| Compound | Space group | System | Method | Remark | Result |
|---|---|---|---|---|---|
| TaMoN | No. 160 | (112̄0) facet, d_slab = 4.4 Å | HSE06 | - | calculated bandgap energy 0.00 eV |
| Sr3Al2SnO9 | P-3m1 | Si substituting for Al, 25% Si | HSE06 | doubtful: the average over energy may be far from the value at the Fermi level itself, and can even change the other way | density of states N(E) averaged over approximately E_F ± 0.4 eV 0.377 states/eV per atom |
| TiNiCo₆ | No. 225 | - | EAM (force field) | - | G_Hill 59.80 GPa; VRH-averaged elastic modulus E 159.7 GPa; ω_max(Γ) of the simulation cell 373.9 cm⁻¹; E_mix (ref. TiCo₃ and NiCo₃, both Pm3̄m) 5.470 meV/atom; Voigt-Reuss-Hill Poisson ratio ν_VRH 0.336; polycrystalline longitudinal elastic wave velocity v_l 5.484 km s⁻¹ |
| Ni₂PdSn₄ | No. 12 | - | r2SCAN | - | lattice parameter c 9.244 Å; mass per unit volume 8.691 g/cm^3; mean nearest-neighbour distance 2.618 Å; mean separation ⟨d⟩ between palladium and its 8 closest neighbors 2.739 Å |
| ordered LiBiSe₀.₂₅S₀.₇₅ | No. 8 | - | ωB97X | doubtful: it includes the strain energy of another functional's geometry | E_mix (ref. LiBiS and LiBiSe, both P21/m) 1.453 meV/atom |
| TaWCN | No. 187 | - | PET-OMAD-S (machine-learned potential) | - | G_Hill 206.8 GPa; VRH-averaged elastic modulus E 514.8 GPa; C11 586.1 GPa; C12 190.9 GPa; C13 187.9 GPa; C33 732.3 GPa |
| Ge2SbTeSe2 | Pm | - | r2SCAN | doubtful: it includes the strain energy of another functional's geometry | E_mix (ref. Ge₂SbSe₃ and Ge₂SbTe₃, both P21/m) 14.64 meV/atom |
| CsRbMnI6 | F-43m | - | WC | - | G_Hill 5.15 GPa; VRH-averaged elastic modulus E 14.16 GPa; ω_max(Γ) of the simulation cell 211.9 cm⁻¹; maximum local spin moment 3.230 μB; Voigt-Reuss-Hill Poisson ratio ν_VRH 0.375 |
| monoclinic MgWO₄ | - | Y-for-Mg substitution, substituted fraction x = 1/4 | mBJ | - | total spin moment per cell 1 μB; maximum local spin moment 0.722 μB |
| CaLaPd₄Ga₂ | - | (112̄0)-oriented film, thickness ≈ 9 Å | r2SCAN | - | vacuum work function 3.57 eV |
| ZrAgAl | No. 187 | (112̄0) facet, d_slab = 4.5 Å | LDA | - | calculated bandgap energy 0.00 eV |
| LiCa2NTe | P4/mmm | Pb substituting for Li, 1 in 6 | HSE06 | - | calculated HOMO-LUMO energy gap ΔE_HL 0.000 eV |
| ordered Cu₂ZnSnSe₀.₅S₁.₅Te₂ | No. 8 | - | optPBE-vdW | doubtful: it includes the strain energy of another functional's geometry | formation energy -0.32 eV atom⁻¹ |
| ZrTiNi2Ge2 | R3m | (11-20) surface, 4.0 Å film | r²SCAN+rVV10 | - | conduction band minimum below the vacuum level 3.82 eV |
| GaAl2BN4 | I-4 | - | PET-MAD-S 1.6+D3(BJ) (machine-learned potential) | - | C44 214.6 GPa; Voigt-Reuss-Hill Poisson ratio ν_VRH 0.226; estimated Vickers hardness (empirical correlation) 23.24 GPa; polycrystalline longitudinal elastic wave velocity v_l 10.09 km s⁻¹; speed of sound (shear waves, polycrystal) 6.002 km s⁻¹; θ_D from elastic constants 942.2 K |
| CoCl₃ | No. 148 | - | rev-vdW-DF2 | doubtful | harmonic average of the effective mass of holes over crystal directions 3.113 m_e |
| In8Se7S | P3m1 | neutral S-on-Se antisite (site 5 of 7), 48-atom cell | HSE06+D3(BJ) | - | calculated widest DOS gap near the Fermi level E_F 1.169 eV; calculated HOMO-LUMO energy gap ΔE_HL 1.169 eV |
| MnCoGe | No. 189 | (101̄0) facet, d_slab = 10.5 Å | HSE06 | - | magnetization M 1.62 μ_B/atom |
| SnGe₂Te₃ | No. 156 | neutral Ge vacancy (site 1 of 2), 24-atom simulation cell | PBEsol | - | calculated widest DOS gap near the Fermi level E_F 0.302 eV; calculated HOMO-LUMO energy gap ΔE_HL 0.000 eV |
| Hg4Mg8Te7SSe4 | P3m1 | - | AM05 | - | electron effective mass 0.08 m_e |
| ordered Sn₀.₅Ge₀.₅ | No. 4 | (100) facet, 12.6-Å-thick slab passivated with hydrogen | SOGGA | doubtful: it includes the strain energy of another functional's geometry | excess energy per unit surface area vs. the bulk and free H₂ molecules 0.555 J m⁻² |
| Ba₂Pd₃AuSn₄ | No. 115 | neutral interstitial B, 30-atom simulation cell | HISS | - | density of states N(E) averaged over approximately E_F ± 0.4 eV 0.389 states/eV per atom |
| CuNiO₂ | - | (100)-oriented film, slab thickness of about 7 Å, indexed in the ordered cell, Cu atoms nearest the surface replaced with Ag | PBEsol | - | mean nearest-neighbour distance 1.969 Å; thickness between the outermost atoms 6.922 Å; d_NN between a substituted site and the rest of the film 2.402 Å |
| Sc3CoIn | P63/mmc | Fe substituting for Co, 1 in 6 | r2SCAN | - | ΔE_sub 0.93 eV |
| Ca2Zn4AlGe3 | P-4m2 | - | HSE06 | - | density of states N(E) averaged over approximately E_F ± 0.4 eV 0.162 states/eV per atom |
| CoNi₃Cu₄ | No. 160 | (112̄0) facet, d_slab = 3.7 Å | PBEsol | doubtful | density of states N(E) averaged over approximately E_F ± 0.2 eV 1.092 states/eV per atom; near-E_F spin polarization -67.17 % |
| SrRu₂GeP | No. 107 | - | PBEsol | - | density of states N(E) averaged over approximately E_F ± 0.4 eV 0.462 states/eV per atom; G_Hill 68.85 GPa; VRH-averaged elastic modulus E 166.6 GPa; C11 226.5 GPa; C12 89.10 GPa; C13 53.98 GPa |
| Nb₃W₃Mo | No. 8 | neutral Mo-on-Nb antisite defect (site 2 of 3), 28-atom simulation cell | HISS | - | density of states N(E) averaged over approximately E_F ± 0.4 eV 0.478 states/eV per atom |
| HfVO₄ | No. 13 | neutral interstitial Li, vs. pure elements, 24 atoms/cell | HSE06 | doubtful: it includes the strain energy of another functional's geometry | energy of formation -0.69 eV |
| Hf₃Zn₃N | No. 227 | Zr-for-Hf substitution, substituted fraction x = 1/12 | PBEsol | - | density of states N(E) averaged over approximately E_F ± 0.4 eV 0.586 states/eV per atom |
| FeGa2Al6 | - | (10-10) film, about 12 Å thick (on the ordered crystal's own axes), with Zr for the outermost Al | PBEsol | - | mean nearest-neighbour distance 2.530 Å; thickness between the outermost atoms 10.72 Å; d_NN between a substituted site and the rest of the film 2.608 Å |
| ScInZnSe₃ | No. 11 | (010) facet, d_slab = 7.7 Å | N12 | - | conduction band minimum below the vacuum level 3.34 eV |